First-principles data

At the ωB97M-V/SMD//B3LYP-D4 level, Ge–H bond oxidation by peracetic acid (PAA) in water for the Ge(SiH3)3-H cluster model of SiGe (3 additional explicit water molecules, 1 M etchant, single-step oxidation) (remark: this method missed its lab check) shows a ΔEel(separated reactants → reactant complex) of -31.7 kJ mol⁻¹ and a ΔE_elec of the product complex vs. separated reactants of -389.0 kJ mol⁻¹.
At the CCSD(T)//ωB97X-D3(BJ) level, the gas-phase dissociation HfMeCl → HfCl + CH3 (remark: not checked against measurements; spin-contaminated) shows a ΔE_diss(0 K) of 2.99 eV.
According to LDA, wurtzite GaN with Sc on 29.2% of the cation sites (stress-free, one quasi-random Ga34Sc14N48 cell, uniform polarization reversal through the layered hexagonal structure) has a spontaneous polarisation along c, taken as half the switched charge of 121.5 μC/cm2.
According to r2SCAN, V_O in amorphous Ga-Zn-O (Ga:Zn = 5:1 at. ratio) (174-atom supercell, sample 1) (remark: a learned potential made the glass; not checked against measurements; corrected for the glass's own relaxation; a lower path may be missing) has a macroscopic migration barrier, highest saddle on the easiest long-range path minus deepest-site energy, q = +2 of 1.95 eV.
According to r²SCAN+rVV10, tetrakis(dimethylamido)titanium adsorbed on bare Ru(0001) (1.01 nm² cell) (remark: crowded by its periodic images) has a molecular E_ads, negative for exothermic adsorption of -3.74 eV.
At the scalar-relativistic r²SCAN level, a two-atom system of uncharged Ru and La in free space (minimum-energy electronic state among those found) shows a HOMO energy at 1.4 Å of -2.61 eV, a HOMO energy at 1.5 Å of -2.64 eV, a HOMO energy at 1.6 Å of -2.73 eV, a HOMO energy at 1.8 Å of -2.96 eV and a HOMO energy at 2 Å of -3.20 eV.
At the RPBE//rev-vdW-DF2 level, the reaction SiI* + H* → HI* + Si* on Si-terminated tetragonal MoSi2(112) precovered with 7.3 Si per nm² (lateral cell area: 1.24 nm²) (remark: an adsorbed state may be short-lived; the surface itself rearranges; the layer rearranges into a lower form than its reference; the search may have missed a lower arrangement of the layer; only an estimate, as no saddle converged) shows a reverse activation barrier from the separately adsorbed products of 1.31 eV.
According to HSE06 on r²SCAN geometries, an O atom (bonded to 3 In; 2.78 Å from the defect) at an O vacancy holding one H (charge +1; as H on metal; the missing O was bonded to 4 In; nearest metals In at 2.0 Å, In at 2.2 Å, In at 2.8 Å, In at 3.0 Å and In at 3.6 Å) in amorphous ternary oxide containing indium and zinc in a mole ratio of 5 to 1 (remark: such values missed their lab check; a learned potential made the glass; the sign means little, as η is near 1) has a NQCC C_Q for ¹⁷O of 4.98 MHz.
At the PBEsol level, zinc blende GaN doped with 33.3% Dy on the cation sites (σ = 0, single SQS configuration, Ga32Dy16N48) (remark: not checked against measurements) shows an E − Ewz of 62.8 meV per formula unit.
According to rev-vdW-DF2 with HSE06 band edges, Ga on the B site (Ga_B) in monoclinic Al7BN8 in Cm, no. 8 (chemically ordered alloy, elemental reservoirs (Δμi = 0 for all species)) (remark: not converged with the cell's size; not checked against measurements) has an E_form (EF at midgap) of -0.49 eV and a thermodynamically stable charge state at EF = E_VBM + Eg/2 of 0.00 e.
At the ωB97M-V//ωB97X-D3(BJ) level, the gas-phase proton-transfer reaction Ga(CH3)3 + CH3OH → Ga(CH3O)(CH3)2 + CH4 (remark: this method missed its lab check on activation energies) shows an activation enthalpy ΔH‡ at 298 K for the singlet pathway from isolated reactants of 31.8 kJ mol⁻¹.
At the ωB97M-V//PBE0-D3(BJ) level, the gas-phase reaction Sn(OEt)4 + H2O → Sn(OH)(OEt)3 + EtOH (remark: not checked against measurements) shows a ΔH(298 K) of reaction of 5.8 kJ mol⁻¹, a Gibbs free energy of reaction at 298 K and 1 bar of -6 kJ mol⁻¹, a Gibbs free energy of reaction at 500 K and 1 bar of -16 kJ mol⁻¹ and a Gibbs free energy of reaction at 700 K and 1 bar of -26 kJ mol⁻¹.
According to ωB97M-V//r²SCAN+rVV10, SiH(NMe2)3 adsorbed on α-cristobalite SiO2(101) with 2.4 OSiMe3 and 2.4 OH per nm² (associative (non-dissociative) adsorption at 0.61 nm⁻²) (remark: not checked against measurements; distant slab atoms move, so it may depend on the cell's size; one of several forms of this termination) has a ΔE_ads (negative means binding) of -0.86 eV.
According to r²SCAN+rVV10, one Ne atom in HfSiO4 with an amorphous structure (at the transition state in one cell's bottleneck window, ringed by 3 hafnium, 4 silicon and 7 oxygen atoms, centered 1.46 Å from the nearest atom of the unperturbed matrix, closest approach 2.32 Å between neon and oxygen) (remark: a learned potential made the glass; the top is approximate, as no saddle converged) has a rigid-host harmonic ω_max of the guest of 340 1/cm and an ω_harm of the guest (2nd highest mode, fixed host) of 140 1/cm.
According to HSE06, interstitial Pd in beta-Ga2O3 in C2/m (remark: a further charge may be stable; a lower state may be missing; this method missed its lab check) has a q_max (stable charge states) of 4 e and a lowest charge state that is stable of 0.00 e.
At the PBE0-D3(BJ) on r²SCAN+rVV10 geometries level, the reaction Hf-O + NH3 → Hf-NH2 + H-O of one molecule with one Hf-O bond in amorphous HfO2 (at one 1.92 Å bond picked for a low transition state and for a low product, with the attacked Hf bonded to 7 O, and the leaving O to 2 Hf at an angle of 113° to the bond) (remark: barely checked against measurements; a learned potential made the glass; other bonds change too; probably about 0.2 eV too low, to judge by coupled cluster on molecules; the search is unsure in glasses with a metal; includes the molecule's move from another atom, where it may react more easily; the attacked bond doesn't fully break) shows an ETS − E(lowest state of the molecule beside the bond) of 0.71 eV.